Nb$_{4}$Ba$_{4}$O$_{11}$ (P4/mmm, no. 123)
functional: DFT (r2SCAN)
D$_{calc}$: 6.61 g cm⁻³
formation energy ΔE$_{cp}$ relative to the most competing phases: 83 meV/atom
crystal binding energy relative to isolated atoms: 6.36 eV per atom
DOS at the Fermi level: 0.22 per eV per atom

YGe$_{2}$N$_{3}$ (P6$_{3}$22, no. 182)
functional: DFT (r2SCAN)
D$_{calc}$: 5.43 g cm⁻³
crystal binding energy relative to isolated atoms: 5.07 eV per atom

Sn$_{3}$PbS$_{4}$ (R3, no. 146), ISPIN = 1
functional: r²SCAN+rVV10
D$_{calc}$: 5.50 g cm⁻³
crystal binding energy relative to isolated atoms: 3.74 eV per atom

MnGeTeO$_{6}$ (P321, no. 150)
functional: r²SCAN+U+rVV10
D$_{calc}$: 5.97 g cm⁻³
formation energy ΔE$_{cp}$ relative to the most competing phases: 22 meV/atom

V$_{3}$SeF$_{7}$ (C2/c, no. 15)
functional: r²SCAN+U
D$_{calc}$: 3.70 g cm⁻³
formation energy ΔE$_{cp}$ relative to the most competing phases: 58 meV/atom

TaTi$_{2}$CN$_{2}$ (Immm, no. 71)
functional: DFT (r2SCAN)
D$_{calc}$: 8.69 g cm⁻³
formation energy ΔE$_{cp}$ relative to the most competing phases: 73 meV/atom
crystal binding energy relative to isolated atoms: 7.20 eV per atom
DOS at the Fermi level: 0.35 per eV per atom

Mn$_{2}$Nb Laves phase
functional: r²SCAN+rVV10
D$_{calc}$: 7.76 g cm⁻³
formation energy ΔE$_{cp}$ relative to the most competing phases: -36 meV/atom
crystal binding energy relative to isolated atoms: 4.63 eV per atom
DOS at the Fermi level: 0.77 per eV per atom

Hg3BeS4 (P42/mcm)
functional: r²SCAN+rVV10
D$_{calc}$: 5.61 g cm⁻³
formation energy ΔE$_{cp}$ relative to the most competing phases: 280 meV/atom
crystal binding energy relative to isolated atoms: 2.51 eV per atom

Al$_{2}$FeTa (C2/m, no. 12)
functional: DFT (r2SCAN)
D$_{calc}$: 8.36 g cm⁻³
crystal binding energy relative to isolated atoms: 5.22 eV per atom
DOS at the Fermi level: 0.549 per eV per atom

Sc$_{2}$GeSe$_{5}$ (P$\bar{1}$, no. 2)
functional: r²SCAN+rVV10
D$_{calc}$: 4.72 g cm⁻³
formation energy ΔE$_{cp}$ relative to the most competing phases: 80 meV/atom
crystal binding energy relative to isolated atoms: 4.52 eV per atom

Be$_{3}$NiP$_{2}$ (Pn$\bar{3}$m, no. 224)
functional: DFT (r2SCAN)
D$_{calc}$: 3.59 g cm⁻³
formation energy ΔE$_{cp}$ relative to the most competing phases: 181 meV/atom
crystal binding energy relative to isolated atoms: 4.01 eV per atom
DOS at the Fermi level: 0.01 per eV per atom

InPd$_{6}$Ni (Fm$\bar{3}$m, no. 225)
functional: DFT (r2SCAN)
D$_{calc}$: 11.16 g cm⁻³
formation energy ΔE$_{cp}$ relative to the most competing phases: 63 meV/atom
crystal binding energy relative to isolated atoms: 4.16 eV per atom
DOS at the Fermi level: 0.92 per eV per atom

TiGe2 (Cmcm), no spin
functional: DFT (r2SCAN)
D$_{calc}$: 6.65 g cm⁻³
crystal binding energy relative to isolated atoms: 4.55 eV per atom
DOS at the Fermi level: 0.261 per eV per atom
measured: TiGe2 (TiSi2 type, Fddd): density 6.69 g/cm³ (X-ray)

Bi$_{5}$Sn$_{3}$Tb (P3m1, no. 156)
functional: r²SCAN+rVV10
D$_{calc}$: 8.91 g cm⁻³
formation energy ΔE$_{cp}$ relative to the most competing phases: 113 meV/atom
DOS at the Fermi level: 0.07 per eV per atom

Li6Ba6BeB47 (P4mm)
functional: DFT (r2SCAN)
D$_{calc}$: 3.66 g cm⁻³
formation energy ΔE$_{cp}$ relative to the most competing phases: 44 meV/atom
crystal binding energy relative to isolated atoms: 5.66 eV per atom
DOS at the Fermi level: 0.10 per eV per atom

AlRbSiTe$_{4}$ (I222, no. 23)
functional: DFT (r2SCAN)
D$_{calc}$: 3.95 g cm⁻³
formation energy ΔE$_{cp}$ relative to the most competing phases: -15 meV/atom
crystal binding energy relative to isolated atoms: 3.22 eV per atom

Os$_{3}$MnLi (P$\bar{3}$m1, no. 164)
functional: DFT (r2SCAN)
D$_{calc}$: 14.42 g cm⁻³
formation energy ΔE$_{cp}$ relative to the most competing phases: 58 meV/atom
crystal binding energy relative to isolated atoms: 5.82 eV per atom
DOS at the Fermi level: 0.53 per eV per atom

Mn4Be (Pm-3m)
functional: DFT (r2SCAN)
D$_{calc}$: 5.20 g cm⁻³
formation energy ΔE$_{cp}$ relative to the most competing phases: 483 meV/atom
crystal binding energy relative to isolated atoms: 2.93 eV per atom
DOS at the Fermi level: 0.82 per eV per atom

TeO$_{3}$ (P4$_{1}$2$_{1}$2, no. 92)
functional: DFT (r2SCAN)
D$_{calc}$: 4.87 g cm⁻³
formation energy ΔE$_{cp}$ relative to the most competing phases: 359 meV/atom
crystal binding energy relative to isolated atoms: 3.27 eV per atom
measured: TeO3 (R-3c): density 5.07 g/cm³

PtHf$_{4}$Si$_{5}$ (P2$_{1}$/m, no. 11)
functional: DFT (r2SCAN)
D$_{calc}$: 10.53 g cm⁻³
formation energy ΔE$_{cp}$ relative to the most competing phases: 60 meV/atom
crystal binding energy relative to isolated atoms: 6.25 eV per atom
DOS at the Fermi level: 0.20 per eV per atom

GaHg$_{5}$P$_{2}$O (P$\bar{1}$, no. 2)
functional: r²SCAN+rVV10
D$_{calc}$: 9.25 g cm⁻³
formation energy ΔE$_{cp}$ relative to the most competing phases: 73 meV/atom
crystal binding energy relative to isolated atoms: 2.26 eV per atom
DOS at the Fermi level: 0.14 per eV per atom

HfCu$_{2}$O$_{3}$ (P2$_{1}$/c, no. 14)
functional: r²SCAN+rVV10
D$_{calc}$: 7.56 g cm⁻³
formation energy ΔE$_{cp}$ relative to the most competing phases: 85 meV/atom
crystal binding energy relative to isolated atoms: 6.03 eV per atom

Al$_{3}$In$_{2}$N$_{5}$ (Cmc2$_{1}$, no. 36)
functional: DFT (r2SCAN)
D$_{calc}$: 5.18 g cm⁻³
formation energy ΔE$_{cp}$ relative to the most competing phases: 21 meV/atom
crystal binding energy relative to isolated atoms: 4.95 eV per atom

Y3O5 (P63/mcm)
functional: DFT (r2SCAN)
D$_{calc}$: 5.90 g cm⁻³
formation energy ΔE$_{cp}$ relative to the most competing phases: 188 meV/atom
crystal binding energy relative to isolated atoms: 6.76 eV per atom

Ta2VC2 (R-3m)
functional: DFT (r2SCAN)
D$_{calc}$: 12.21 g cm⁻³
formation energy ΔE$_{cp}$ relative to the most competing phases: 66 meV/atom
crystal binding energy relative to isolated atoms: 7.79 eV per atom
DOS at the Fermi level: 0.32 per eV per atom

ScSb3S6 (P4/mmm)
functional: r²SCAN+rVV10
D$_{calc}$: 4.58 g cm⁻³
formation energy ΔE$_{cp}$ relative to the most competing phases: 290 meV/atom
crystal binding energy relative to isolated atoms: 3.61 eV per atom
DOS at the Fermi level: 0.20 per eV per atom

Y4FeAs4O (Cm)
functional: r²SCAN+rVV10
D$_{calc}$: 5.68 g cm⁻³
formation energy ΔE$_{cp}$ relative to the most competing phases: 49 meV/atom
crystal binding energy relative to isolated atoms: 5.58 eV per atom
DOS at the Fermi level: 0.13 per eV per atom

MnLaBaF$_{7}$ (P2$_{1}$/c, no. 14)
functional: r²SCAN+U
D$_{calc}$: 5.31 g cm⁻³
formation energy ΔE$_{cp}$ relative to the most competing phases: 18 meV/atom

Sc3Ti3Mn6Ge4Si2 (P-62m)
functional: DFT (r2SCAN)
D$_{calc}$: 5.65 g cm⁻³
formation energy ΔE$_{cp}$ relative to the most competing phases: 26 meV/atom
crystal binding energy relative to isolated atoms: 4.55 eV per atom
DOS at the Fermi level: 0.59 per eV per atom

Mo3Al2C (P4132)
functional: DFT (r2SCAN)
D$_{calc}$: 7.30 g cm⁻³
formation energy ΔE$_{cp}$ relative to the most competing phases: 61 meV/atom
crystal binding energy relative to isolated atoms: 5.48 eV per atom
DOS at the Fermi level: 0.61 per eV per atom

CrFe$_{3}$O$_{6}$ (Cm, no. 8)
functional: r²SCAN+U
D$_{calc}$: 4.79 g cm⁻³

TcOsTe$_{4}$ (P2$_{1}$/c, no. 14)
functional: DFT (r2SCAN)
D$_{calc}$: 9.63 g cm⁻³
formation energy ΔE$_{cp}$ relative to the most competing phases: 107 meV/atom
crystal binding energy relative to isolated atoms: 4.03 eV per atom
DOS at the Fermi level: 0.08 per eV per atom